Computed values

Crystal, Symmetry, Functional, Computed electronic band gap [eV]
monoclinic Ga2GeTe4, C2/m, HSE, 0.0